Relaxed structures from a DFT study of interstitial O near the interface of amorphous Al2O3 on bixbyite In2O3(001)

They can include metastable forms and reference structures, such as a clean host or a free molecule. Learned potentials proposed many of the starting structures, and made any amorphous part.

A periodic cell (Al44In48O139), relaxed in r2SCAN:
231
Lattice="10.1571 0 0 0 10.1571 0 0 0 26.5713" pbc="T T T"
O 6.508 4.041 0.121
O 1.984 4.585 0.275
O 3.598 9.423 0.59
In 2.539 7.544 0.967
In 7.917 2.72 1.119
In 0.07 4.959 1.052
In 7.568 7.782 1.115
In 0.232 9.84 1.053
In 5.376 0.646 1.237
In 2.712 2.79 1.209
In 5.348 5.42 1.26
O 9.341 1.246 2.097
O 6.287 9.121 2.14
O 4.209 4.01 2.23
O 1.134 6.4 2.182
O 3.978 6.744 2.346
O 1.704 9.131 2.408
O 3.702 1.321 2.523
O 8.756 4.152 2.479
O 6.785 6.356 2.519
O 9.06 8.662 2.451
O 6.552 1.772 2.642
O 1.385 3.611 2.665
In 7.841 0.12 3.328
In 2.65 5.208 3.346
In 9.989 2.671 3.684
In 0.454 7.774 3.668
In 5.508 7.764 3.661
In 4.926 2.669 3.768
In 2.672 0.141 3.962
In 7.787 5.232 4.055
O 1.361 1.693 4.824
O 6.444 3.685 4.829
O 9.095 6.812 4.809
O 3.998 8.717 4.754
O 8.751 1.269 4.871
O 3.66 4.125 4.917
O 1.721 6.351 4.884
O 6.79 9.191 4.853
O 6.31 6.44 5.233
O 1.251 9.11 5.208
O 4.099 1.325 5.269
O 9.209 4.032 5.252
In 0.158 0.493 6.225
In 2.688 2.691 6.231
In 7.779 2.696 6.23
In 5.222 4.899 6.247
In 0.152 5.582 6.228
In 2.668 7.774 6.217
In 7.745 7.778 6.216
In 5.226 9.962 6.208
O 6.336 1.362 7.178
O 1.267 4.042 7.203
O 4.095 6.437 7.198
O 9.181 9.117 7.175
O 3.637 9.205 7.542
O 1.715 1.277 7.584
O 9.116 1.727 7.641
O 6.799 4.123 7.559
O 8.726 6.358 7.554
O 6.405 8.75 7.627
O 4.024 3.659 7.675
O 1.333 6.815 7.651
In 7.751 0.167 8.404
In 2.679 5.24 8.436
In 0.496 2.702 8.766
In 5.569 2.701 8.779
In 4.857 7.794 8.755
In 9.944 7.784 8.764
In 2.674 0.163 9.11
In 7.764 5.247 9.096
O 6.411 6.827 9.836
O 6.787 1.28 9.943
O 4.01 1.733 9.929
O 9.11 3.663 9.867
O 1.323 8.759 9.889
O 8.717 9.214 9.936
O 1.709 4.127 9.983
O 3.628 6.383 9.964
O 6.362 4.065 10.305
O 9.187 6.437 10.332
O 4.084 9.152 10.319
O 1.246 1.363 10.357
In 5.186 0.535 11.331
In 2.673 2.681 11.348
In 7.779 2.712 11.282
In 0.132 4.879 11.303
In 5.243 5.609 11.282
In 2.674 7.822 11.303
In 7.72 7.796 11.281
In 0.113 9.998 11.309
O 4.132 4.036 12.167
O 6.276 9.136 12.234
O 1.225 6.432 12.337
O 9.171 1.373 12.377
O 6.414 1.818 12.637
O 8.744 4.122 12.639
O 6.794 6.37 12.606
O 9.088 8.769 12.645
O 4.021 6.878 12.684
O 1.675 9.191 12.665
O 3.615 1.305 12.844
O 1.348 3.65 12.75
In 7.666 0.134 13.434
In 2.723 5.274 13.377
In 0.395 7.74 13.804
In 4.913 2.743 13.859
In 9.981 2.733 13.921
In 5.507 7.752 13.932
In 7.863 5.317 14.15
In 2.556 0.067 14.286
O 3.803 4.251 14.809
O 8.91 6.99 14.875
O 6.972 8.966 14.889
O 4.15 9.041 15.003
O 1.057 1.418 15.082
O 6.707 3.578 15.083
O 8.674 1.132 15.201
O 5.793 1.243 15.201
O 2.123 6.298 15.238
O 9.331 4.172 15.337
O 6.094 6.153 15.254
O 1.098 8.91 15.448
Al 7.243 2.007 15.782
Al 7.996 8.081 15.954
Al 4.772 0.137 16.09
Al 10.13 0.183 16.096
O 3.337 1.168 16.266
Al 6.027 4.748 16.26
Al 3.048 4.94 16.279
O 1.593 3.879 16.414
Al 1.91 2.099 16.725
Al 0.047 4.784 16.722
Al 1.669 7.32 16.662
O 9.13 9.072 16.93
O 4.625 4.102 17.115
O 0.11 6.516 17.201
O 7.465 4.879 17.389
O 7.062 7.604 17.36
O 0.623 1.089 17.533
O 7.295 2.067 17.547
O 2.852 6.135 17.631
O 5.575 9.894 17.58
O 1.46 8.515 18.023
O 9.762 3.944 18.319
Al 7.999 3.471 18.412
Al 7.59 6.321 18.404
Al 9.863 8.14 18.364
O 2.446 2.786 18.465
Al 4.167 3.208 18.553
Al 5.853 8.299 18.575
Al 6.508 0.817 18.707
O 4.14 8.006 18.978
Al 0.754 0.712 19.271
O 5.007 1.818 19.363
Al 1.094 3.595 19.356
Al 3.371 6.237 19.387
O 6.203 6.598 19.396
Al 2.595 8.725 19.352
O 8.898 6.958 19.453
O 6.814 9.411 19.599
O 9.739 9.541 19.613
O 6.929 3.921 19.714
O 4.283 4.574 19.651
O 2.456 0.277 19.761
O 7.717 1.456 20.018
O 0.302 2.199 20.172
O 1.879 4.874 20.274
O 2.103 7.326 20.293
Al 5.94 5.321 20.593
Al 8.229 9.845 20.655
Al 3.939 1.026 20.761
Al 6.5 2.577 20.904
O 4.289 6.275 21.209
Al 8.565 6.794 21.258
Al 3.688 4.252 21.414
O 3.101 2.488 21.497
Al 9.279 2.282 21.57
Al 1.661 6.174 21.637
O 5.551 1.231 21.712
O 7.305 5.687 21.734
O 5.449 3.951 21.782
O 7.897 8.383 21.801
O 3.742 9.506 21.764
O 9.156 0.55 22.013
O 10.051 6.124 22.003
O 7.77 2.967 22.092
Al 3.991 7.731 22.19
O 0.164 3.397 22.516
O 2.516 4.684 22.712
Al 1.848 2.864 22.822
O 1.476 0.981 22.924
O 2.399 7.364 22.857
Al 6.939 4.251 23.075
Al 2.922 0.019 23.179
Al 6.938 8.312 23.344
Al 10.155 0.084 23.385
Al 9.957 4.962 23.404
Al 5.721 1.211 23.459
O 5.221 7.745 23.482
O 0.118 8.584 23.948
O 4.062 1.031 24.042
O 6.891 10.044 23.978
O 6.18 2.743 24.155
O 8.431 4.68 24.168
O 6.119 5.399 24.168
O 7.941 7.383 24.433
Al 1.762 7.728 24.532
O 1.684 3.157 24.607
O 0.859 5.878 24.556
O 2.532 9.367 24.649
O 9.508 1.062 24.77
Al 4.842 6.388 24.894
Al 2.341 4.876 25.132
O 4.124 4.599 25.329
Al 7.486 5.794 25.267
Al 7.936 0.374 25.362
O 3.136 6.823 25.442
Al 9.44 7.777 25.382
Al 0.5 2.238 25.562
Al 5.297 3.292 25.569
Al 3.341 0.466 25.704
O 4.767 9.48 26.172
O 6.032 6.725 26.298
O 0.864 8.06 26.306
O 8.613 9.162 26.295
O 4.252 2.014 26.435
O 1.63 1.179 26.52
O 7.019 1.242 26.514
O 9.63 3.227 26.544
O 8.788 6.348 26.539

A periodic cell (Al44In48O139), relaxed in r2SCAN:
231
Lattice="10.1571 0 0 0 10.1571 0 0 0 26.5713" pbc="T T T"
O 6.319 3.971 0.207
O 1.978 4.489 0.217
O 3.856 9.491 0.363
In 2.718 7.752 0.943
In 7.839 2.703 1.117
In 0.117 4.94 1.084
In 0.274 9.87 1.065
In 2.706 2.779 1.229
In 5.298 0.556 1.253
In 7.807 7.773 1.298
In 5.372 5.42 1.377
O 9.318 1.258 2.094
O 1.222 6.435 2.142
O 6.361 9.101 2.157
O 4.159 4.026 2.271
O 4.009 6.794 2.414
O 1.759 9.169 2.423
O 3.668 1.337 2.549
O 8.726 4.144 2.482
O 6.495 1.75 2.636
O 6.823 6.356 2.591
O 9.162 8.727 2.552
O 1.357 3.642 2.659
In 7.827 0.161 3.347
In 2.654 5.242 3.344
In 9.974 2.68 3.679
In 0.541 7.764 3.68
In 5.535 7.783 3.698
In 4.912 2.676 3.781
In 2.676 0.161 4.004
In 7.808 5.223 4.099
O 1.353 1.715 4.833
O 6.443 3.683 4.841
O 9.128 6.82 4.81
O 4.017 8.739 4.786
O 8.749 1.288 4.884
O 3.656 4.143 4.934
O 1.745 6.359 4.907
O 6.806 9.209 4.878
O 1.273 9.121 5.234
O 4.101 1.341 5.294
O 9.22 4.034 5.274
O 6.331 6.449 5.273
In 0.161 0.505 6.232
In 2.686 2.71 6.242
In 7.781 2.704 6.247
In 0.165 5.594 6.241
In 2.686 7.787 6.242
In 7.769 7.789 6.223
In 5.236 9.974 6.228
In 5.224 4.907 6.258
O 6.342 1.371 7.193
O 1.27 4.054 7.218
O 4.104 6.447 7.215
O 9.195 9.127 7.186
O 1.721 1.286 7.59
O 6.804 4.13 7.569
O 8.738 6.365 7.563
O 6.419 8.758 7.641
O 3.65 9.217 7.562
O 9.12 1.732 7.652
O 4.027 3.669 7.69
O 1.344 6.824 7.664
In 7.759 0.172 8.414
In 2.686 5.247 8.448
In 0.501 2.707 8.773
In 5.572 2.708 8.788
In 4.87 7.802 8.766
In 9.952 7.79 8.773
In 2.678 0.171 9.117
In 7.771 5.253 9.101
O 6.419 6.829 9.842
O 4.014 1.736 9.934
O 9.114 3.667 9.87
O 1.329 8.766 9.892
O 8.723 9.217 9.945
O 6.791 1.283 9.951
O 1.714 4.13 9.991
O 3.636 6.388 9.972
O 6.369 4.069 10.311
O 9.191 6.441 10.338
O 4.088 9.155 10.328
O 1.248 1.367 10.363
In 5.191 0.537 11.334
In 7.783 2.714 11.284
In 0.134 4.88 11.303
In 5.248 5.61 11.284
In 2.679 7.825 11.303
In 7.725 7.798 11.286
In 0.117 10 11.315
In 2.676 2.681 11.351
O 4.137 4.034 12.165
O 6.279 9.136 12.236
O 1.229 6.432 12.326
O 9.172 1.373 12.379
O 6.418 1.819 12.64
O 8.747 4.122 12.639
O 6.797 6.37 12.607
O 4.024 6.878 12.684
O 9.09 8.771 12.651
O 1.677 9.188 12.662
O 3.62 1.303 12.844
O 1.35 3.65 12.752
In 7.666 0.134 13.437
In 2.727 5.272 13.365
In 0.394 7.728 13.797
In 4.916 2.739 13.859
In 9.982 2.732 13.918
In 5.508 7.75 13.93
In 7.859 5.312 14.149
In 2.56 0.061 14.279
O 3.809 4.255 14.801
O 8.906 6.984 14.873
O 6.967 8.966 14.89
O 4.15 9.032 15.004
O 1.057 1.41 15.065
O 6.705 3.574 15.082
O 8.673 1.129 15.202
O 5.798 1.239 15.201
O 6.093 6.15 15.25
O 2.104 6.289 15.214
O 9.325 4.167 15.334
O 1.098 8.901 15.434
Al 7.246 2.006 15.784
Al 7.989 8.074 15.95
Al 4.776 0.131 16.085
Al 10.128 0.171 16.081
O 3.34 1.163 16.247
Al 6.014 4.744 16.251
Al 3.042 4.932 16.263
O 1.589 3.872 16.405
Al 1.671 7.323 16.633
Al 1.91 2.088 16.706
Al 0.046 4.783 16.711
O 9.13 9.059 16.918
O 4.619 4.087 17.106
O 0.119 6.514 17.191
O 7.442 4.878 17.391
O 7.047 7.602 17.355
O 0.627 1.075 17.508
O 7.295 2.066 17.553
O 2.861 6.141 17.595
O 5.571 9.902 17.584
O 1.465 8.521 17.991
O 9.748 3.94 18.298
Al 9.872 8.119 18.346
O 2.449 2.763 18.444
Al 7.988 3.48 18.41
Al 7.576 6.321 18.398
Al 4.165 3.191 18.541
Al 5.853 8.302 18.575
Al 6.516 0.82 18.708
O 4.147 7.992 18.968
Al 0.762 0.687 19.241
Al 1.083 3.575 19.319
Al 2.605 8.719 19.313
O 5.022 1.819 19.377
Al 3.328 6.199 19.363
O 6.216 6.606 19.421
O 8.895 6.944 19.433
O 4.287 4.551 19.641
O 6.822 9.421 19.59
O 9.744 9.521 19.592
O 2.467 0.267 19.737
O 6.93 3.92 19.731
O 7.736 1.465 20.04
O 0.296 2.17 20.117
O 1.869 4.9 20.166
O 2.091 7.333 20.249
Al 5.93 5.321 20.605
Al 8.245 9.817 20.645
Al 3.932 1.016 20.756
Al 6.467 2.575 20.914
O 4.259 6.252 21.183
Al 8.542 6.774 21.235
Al 3.673 4.245 21.399
Al 9.208 2.251 21.475
O 3.087 2.481 21.482
Al 1.635 6.173 21.575
O 5.533 1.229 21.731
O 5.426 3.959 21.808
O 7.28 5.686 21.769
O 7.887 8.366 21.771
O 3.745 9.514 21.752
O 10.035 6.109 21.941
O 9.168 0.532 21.991
O 7.731 2.936 22.107
Al 3.97 7.734 22.128
O 0.118 3.383 22.378
O 2.421 4.69 22.612
Al 1.78 2.857 22.756
O 2.378 7.368 22.786
O 1.496 0.981 22.943
Al 6.935 4.214 23.116
Al 2.949 0.016 23.187
Al 9.971 4.926 23.326
Al 6.946 8.259 23.32
Al 10.152 0.107 23.381
O 5.217 7.658 23.409
Al 5.75 1.184 23.477
O 0.156 8.619 23.95
O 6.888 9.984 23.99
O 4.115 0.952 24.108
O 8.469 4.627 24.132
O 6.192 2.72 24.185
O 6.186 5.386 24.29
O 8.055 7.386 24.358
O 1.518 3.202 24.523
O 0.779 5.906 24.5
Al 1.758 7.714 24.466
O 2.574 9.322 24.628
Al 4.677 6.207 24.689
O 9.459 1.067 24.759
O 4.01 4.468 24.994
Al 2.247 4.884 25.084
Al 7.66 5.833 25.193
O 3.017 6.69 25.306
Al 7.928 0.316 25.389
Al 9.524 7.789 25.392
Al 5.205 3.273 25.539
Al 0.419 2.27 25.551
Al 3.238 0.472 25.735
O 5.163 6.854 26.322
O 0.948 8.12 26.33
O 8.678 9.149 26.329
O 4.2 2 26.423
O 6.953 1.142 26.536
O 1.582 1.192 26.481
O 8.951 6.346 26.517
O 6.622 6.775 26.452
O 9.554 3.232 26.563

A periodic cell (Al44In48O139), relaxed in r2SCAN:
231
Lattice="10.1571 0 0 0 10.1571 0 0 0 26.5713" pbc="T T T"
O 6.3 4.005 0.199
O 1.731 4.109 0.152
O 3.807 9.513 0.378
In 7.763 2.731 1.132
In 0.043 4.928 1.118
In 7.566 7.749 1.126
In 0.152 9.895 1.058
In 5.27 0.58 1.231
In 5.188 5.537 1.208
In 2.602 7.904 1.168
In 2.67 2.701 1.335
O 9.258 1.274 2.11
O 6.276 9.103 2.127
O 4.103 4.077 2.229
O 1.14 6.428 2.166
O 8.683 4.144 2.498
O 6.724 6.345 2.497
O 3.956 6.847 2.514
O 9.032 8.668 2.454
O 1.613 9.252 2.487
O 3.654 1.312 2.591
O 6.449 1.75 2.635
O 1.318 3.656 2.719
In 7.785 0.133 3.322
In 2.611 5.262 3.375
In 9.918 2.687 3.704
In 0.406 7.776 3.682
In 5.497 7.782 3.703
In 4.88 2.715 3.769
In 2.631 0.179 4.068
In 7.731 5.246 4.051
O 6.404 3.695 4.837
O 9.048 6.821 4.812
O 3.972 8.763 4.802
O 8.698 1.277 4.882
O 1.308 1.725 4.856
O 3.623 4.154 4.934
O 1.669 6.382 4.91
O 6.761 9.208 4.865
O 1.204 9.119 5.243
O 4.072 1.371 5.306
O 9.158 4.05 5.27
O 6.289 6.452 5.255
In 0.112 0.512 6.243
In 7.741 2.71 6.242
In 0.112 5.593 6.241
In 2.636 7.792 6.241
In 7.718 7.792 6.23
In 5.197 9.988 6.229
In 2.653 2.723 6.253
In 5.191 4.914 6.261
O 6.311 1.376 7.196
O 1.232 4.06 7.218
O 4.067 6.455 7.206
O 9.15 9.128 7.191
O 1.689 1.288 7.596
O 6.77 4.139 7.569
O 8.7 6.374 7.565
O 6.38 8.766 7.637
O 3.613 9.218 7.564
O 9.085 1.741 7.654
O 3.997 3.679 7.694
O 1.306 6.823 7.668
In 7.728 0.175 8.418
In 2.653 5.256 8.448
In 0.478 2.707 8.776
In 5.547 2.715 8.791
In 4.84 7.802 8.764
In 9.925 7.796 8.775
In 2.656 0.173 9.121
In 7.749 5.255 9.103
O 6.399 6.836 9.841
O 3.998 1.734 9.932
O 9.097 3.672 9.868
O 1.311 8.765 9.896
O 8.703 9.224 9.947
O 6.772 1.289 9.951
O 1.697 4.129 9.99
O 3.618 6.388 9.97
O 6.356 4.07 10.312
O 9.176 6.441 10.338
O 4.074 9.157 10.329
O 1.234 1.369 10.368
In 5.182 0.534 11.335
In 7.774 2.715 11.283
In 0.125 4.883 11.303
In 5.238 5.613 11.284
In 2.671 7.824 11.305
In 7.715 7.799 11.288
In 0.108 9.998 11.317
In 2.669 2.682 11.35
O 4.133 4.032 12.159
O 6.273 9.136 12.242
O 1.228 6.43 12.325
O 9.165 1.371 12.376
O 6.416 1.817 12.637
O 8.745 4.119 12.635
O 6.796 6.366 12.607
O 1.349 3.65 12.75
O 4.024 6.877 12.684
O 9.089 8.768 12.652
O 1.678 9.191 12.664
O 3.625 1.301 12.842
In 7.663 0.132 13.44
In 2.728 5.266 13.364
In 0.403 7.732 13.796
In 4.925 2.734 13.861
In 9.99 2.722 13.914
In 5.518 7.738 13.935
In 7.871 5.31 14.147
In 2.582 0.054 14.28
O 3.823 4.245 14.795
O 8.924 6.979 14.869
O 6.984 8.954 14.895
O 4.169 9.022 15.006
O 1.08 1.408 15.062
O 6.724 3.57 15.084
O 8.697 1.125 15.197
O 5.826 1.226 15.19
O 2.123 6.28 15.207
O 9.348 4.167 15.321
O 6.108 6.144 15.256
O 1.125 8.895 15.437
Al 7.268 2.001 15.776
Al 8.021 8.074 15.95
Al 4.809 0.117 16.083
Al 0.001 0.172 16.08
O 3.373 1.155 16.236
Al 6.047 4.741 16.262
Al 3.07 4.924 16.259
O 1.615 3.867 16.401
Al 1.702 7.314 16.628
Al 1.946 2.084 16.699
Al 0.073 4.78 16.696
O 9.164 9.061 16.918
O 4.648 4.084 17.108
O 0.143 6.511 17.18
O 7.482 4.872 17.388
O 7.103 7.587 17.361
O 0.671 1.065 17.507
O 7.326 2.054 17.541
O 2.891 6.136 17.581
O 5.614 9.884 17.578
O 1.512 8.497 18.004
O 9.777 3.923 18.277
Al 9.915 8.124 18.345
O 2.487 2.757 18.434
Al 8.025 3.463 18.396
Al 7.646 6.31 18.404
Al 4.201 3.183 18.547
Al 5.906 8.281 18.576
Al 6.561 0.804 18.697
O 4.201 7.961 18.951
Al 0.826 0.686 19.24
Al 1.119 3.588 19.291
Al 2.675 8.71 19.309
O 5.07 1.806 19.361
Al 3.332 6.165 19.354
O 6.284 6.596 19.425
O 8.967 6.938 19.441
O 6.871 9.408 19.59
O 9.8 9.524 19.59
O 2.533 0.26 19.724
O 6.976 3.902 19.718
O 4.31 4.542 19.653
O 7.791 1.452 20.02
O 0.363 2.173 20.116
O 1.853 4.966 20.08
O 2.192 7.357 20.301
Al 6.008 5.316 20.606
Al 8.302 9.817 20.64
Al 3.997 1 20.742
Al 6.536 2.555 20.904
O 4.346 6.226 21.224
Al 8.639 6.768 21.246
Al 3.793 4.233 21.431
Al 9.286 2.242 21.476
O 3.172 2.474 21.465
Al 1.716 6.168 21.582
O 5.59 1.217 21.718
O 7.396 5.646 21.734
O 5.525 3.935 21.794
O 7.965 8.358 21.77
O 3.808 9.503 21.754
O 9.215 0.528 21.995
O 10.129 6.145 22.006
O 7.802 2.897 22.105
Al 4.035 7.721 22.139
O 0.167 3.403 22.367
O 2.463 4.667 22.529
Al 1.827 2.839 22.686
O 1.532 0.972 22.849
O 2.452 7.375 22.837
Al 7.068 4.202 23.077
Al 2.98 0.022 23.163
Al 7.026 8.318 23.308
Al 0.048 0.122 23.399
Al 10.104 4.937 23.366
O 5.321 7.699 23.404
Al 5.777 1.191 23.466
O 0.129 8.599 23.939
O 6.952 10.03 23.962
O 4.152 0.926 24.111
O 8.579 4.683 24.149
O 6.228 2.715 24.187
O 6.274 5.333 24.17
O 8.016 7.404 24.421
O 1.602 3.136 24.461
Al 1.754 7.754 24.484
O 1.026 5.874 24.555
O 2.481 9.41 24.616
Al 4.999 6.34 24.747
O 9.529 1.101 24.78
O 4.087 4.575 25.029
Al 2.312 4.721 25.187
Al 7.625 5.821 25.223
O 3.407 7.066 25.245
Al 7.952 0.41 25.364
Al 9.483 7.846 25.416
Al 5.226 3.278 25.53
Al 0.472 2.365 25.629
Al 3.2 0.499 25.739
O 6.089 6.728 26.23
O 0.927 8.11 26.301
O 8.619 9.19 26.309
O 4.167 2.026 26.415
O 1.551 1.183 26.544
O 6.925 1.161 26.523
O 9.434 3.248 26.544
O 3.117 6.281 26.465
O 8.847 6.37 26.537

A periodic cell (Al44In48O139, charge -1, net moment 1 μB), relaxed in r2SCAN:
231
Lattice="10.1571 0 0 0 10.1571 0 0 0 26.5713" pbc="T T T"
O 6.366 3.917 0.237
O 1.886 4.495 0.257
O 3.823 9.482 0.371
In 2.631 7.759 0.936
In 0.17 9.823 1.034
In 7.825 2.656 1.125
In 0.018 4.962 1.058
In 7.551 7.753 1.107
In 2.652 2.781 1.223
In 5.248 0.566 1.252
In 5.327 5.406 1.297
O 9.28 1.224 2.101
O 1.147 6.424 2.135
O 6.267 9.085 2.14
O 4.131 4.029 2.252
O 3.965 6.785 2.349
O 1.671 9.165 2.413
O 8.699 4.124 2.484
O 6.774 6.34 2.542
O 9.028 8.644 2.455
O 3.616 1.337 2.552
O 6.462 1.713 2.651
O 1.329 3.622 2.687
In 7.793 0.099 3.321
In 2.607 5.238 3.312
In 0.44 7.759 3.637
In 9.938 2.662 3.676
In 5.484 7.75 3.667
In 4.873 2.671 3.764
In 2.624 0.144 3.985
In 7.764 5.219 4.063
O 1.314 1.696 4.839
O 6.407 3.671 4.83
O 9.078 6.805 4.81
O 3.973 8.72 4.763
O 8.708 1.256 4.872
O 3.619 4.136 4.922
O 1.695 6.353 4.881
O 6.761 9.179 4.864
O 6.288 6.431 5.25
O 1.216 9.1 5.213
O 4.064 1.326 5.285
O 9.177 4.023 5.266
In 0.125 0.488 6.224
In 2.656 2.697 6.229
In 7.747 2.684 6.229
In 5.191 4.889 6.244
In 0.132 5.579 6.223
In 2.643 7.77 6.215
In 7.727 7.77 6.216
In 5.2 9.958 6.209
O 6.311 1.352 7.188
O 1.241 4.042 7.21
O 4.072 6.433 7.202
O 9.159 9.111 7.184
O 3.617 9.196 7.549
O 1.694 1.271 7.588
O 9.091 1.721 7.646
O 6.776 4.117 7.563
O 8.709 6.354 7.559
O 6.386 8.744 7.632
O 4.001 3.654 7.684
O 1.314 6.81 7.653
In 7.732 0.157 8.41
In 2.662 5.237 8.44
In 0.481 2.692 8.768
In 5.554 2.698 8.785
In 4.843 7.784 8.757
In 9.931 7.78 8.769
In 2.663 0.157 9.113
In 7.753 5.239 9.098
O 6.403 6.824 9.843
O 6.777 1.274 9.949
O 4.003 1.721 9.931
O 9.101 3.656 9.869
O 1.316 8.75 9.894
O 8.708 9.209 9.946
O 1.7 4.117 9.983
O 3.618 6.377 9.971
O 6.36 4.059 10.311
O 9.179 6.428 10.335
O 4.082 9.146 10.322
O 1.238 1.355 10.362
In 5.186 0.524 11.341
In 7.778 2.702 11.29
In 0.129 4.872 11.304
In 5.244 5.606 11.29
In 2.675 7.818 11.312
In 7.715 7.79 11.293
In 0.112 9.989 11.323
In 2.673 2.671 11.351
O 4.133 4.028 12.157
O 1.224 6.425 12.338
O 6.275 9.127 12.258
O 9.167 1.361 12.385
O 6.416 1.808 12.64
O 8.75 4.113 12.641
O 6.799 6.361 12.615
O 1.345 3.641 12.74
O 4.031 6.873 12.692
O 9.09 8.756 12.655
O 1.686 9.187 12.667
O 3.626 1.29 12.841
In 2.726 5.261 13.37
In 7.664 0.117 13.464
In 0.399 7.731 13.816
In 4.92 2.725 13.873
In 9.996 2.722 13.931
In 5.516 7.734 13.967
In 7.88 5.311 14.157
In 2.586 0.053 14.301
O 3.761 4.19 14.79
O 8.924 6.975 14.898
O 6.993 8.937 14.924
O 4.18 9.034 15.042
O 1.083 1.413 15.071
O 6.715 3.585 15.056
O 8.697 1.12 15.202
O 5.833 1.219 15.194
O 2.182 6.304 15.216
O 9.341 4.156 15.346
O 6.118 6.139 15.275
O 1.121 8.91 15.426
Al 7.273 2.029 15.757
Al 8.007 8.051 16.006
Al 4.814 0.136 16.128
Al 0.003 0.163 16.099
O 3.372 1.173 16.244
Al 6.103 4.741 16.299
Al 3.073 4.924 16.269
O 1.596 3.884 16.417
Al 1.944 2.107 16.713
Al 1.739 7.3 16.651
Al 0.033 4.759 16.762
O 9.176 9.04 16.942
O 4.659 4.108 17.084
O 0.178 6.502 17.196
O 7.517 4.861 17.424
O 7.079 7.585 17.425
O 0.666 1.083 17.514
O 7.279 2.134 17.493
O 2.895 6.126 17.613
O 5.608 9.944 17.649
O 1.542 8.514 17.977
O 2.501 2.799 18.445
O 9.792 3.934 18.366
Al 9.953 8.068 18.35
Al 4.212 3.255 18.549
Al 7.575 6.275 18.488
Al 8.02 3.402 18.566
Al 6.599 0.922 18.692
Al 5.941 8.372 18.682
O 4.199 8.004 18.975
Al 0.845 0.705 19.243
Al 2.658 8.729 19.334
O 5.098 1.913 19.378
Al 1.148 3.588 19.366
Al 3.373 6.238 19.382
O 6.283 6.738 19.549
O 8.96 6.904 19.453
O 7.074 9.573 19.535
O 4.324 4.624 19.629
O 9.894 9.487 19.607
O 2.552 0.297 19.689
O 6.936 4.145 19.754
O 7.856 1.871 19.853
O 0.394 2.164 20.153
O 2.096 7.333 20.242
O 1.95 4.878 20.265
Al 5.923 5.426 20.686
Al 8.438 9.633 20.676
Al 3.951 1.05 20.787
Al 6.456 2.705 20.886
O 4.236 6.245 21.26
Al 8.641 6.701 21.269
Al 9.194 2.297 21.415
Al 3.661 4.295 21.409
O 3.09 2.51 21.496
O 5.751 8.584 21.637
O 5.562 1.298 21.686
Al 1.739 6.222 21.654
O 5.423 3.997 21.81
O 8.171 8.303 21.818
O 3.649 9.599 21.785
O 9.131 0.575 21.931
O 7.291 5.74 21.851
O 10.127 6.077 21.988
O 7.73 2.977 22.104
Al 4.164 7.777 22.236
O 0.111 3.389 22.4
O 2.469 4.69 22.716
Al 1.779 2.874 22.773
O 2.465 7.417 22.849
O 1.436 1.007 22.96
Al 6.94 4.225 23.132
Al 2.872 0.028 23.221
Al 6.809 8.289 23.192
Al 10.09 0.118 23.359
Al 5.711 1.193 23.436
Al 10.005 4.924 23.383
O 5.118 7.648 23.769
O 0.113 8.621 23.928
O 6.86 10.023 23.929
O 4.078 0.957 24.106
O 6.162 2.708 24.185
O 8.466 4.698 24.16
O 6.114 5.311 24.276
O 7.892 7.44 24.383
O 0.84 5.929 24.548
Al 1.763 7.721 24.513
O 1.523 3.214 24.557
O 9.414 1.072 24.749
O 2.483 9.369 24.681
Al 4.801 6.333 24.963
Al 2.28 4.897 25.154
Al 7.516 5.873 25.195
Al 7.853 0.334 25.338
O 4.052 4.568 25.32
Al 9.419 7.815 25.333
Al 0.396 2.261 25.549
O 3.073 6.788 25.522
Al 5.235 3.266 25.575
Al 3.209 0.483 25.752
O 0.83 8.11 26.325
O 8.572 9.156 26.288
O 4.172 1.999 26.435
O 6.018 6.705 26.353
O 6.903 1.125 26.533
O 1.543 1.195 26.503
O 8.775 6.364 26.503
O 9.523 3.213 26.566
